{"formula": "cubic SrF2", "xc": "PBEsol ΔSCF estimate, scaled to measurement", "estimated position of the lowest-energy 4f–5d absorption of trivalent cerium [eV]": 4.13}